Calculated properties

the reaction Ti(CH3)2(Cp)* → Ti(CH3)(Cp)* + CH3* on Al-terminated Al3Ti(110) was studied in RPBE//rev-vdW-DF2, where its activation energy (Ea) relative to the adsorbed reactant state equals 0.06 eV.